First-principles data

MgCuAl2 (Cmcm), Au substituting for Cu, 1 in 8 by DFT-r2SCAN → mean density of states in a window of roughly ±0.4 eV centred on E_F 0.254 states/eV per atom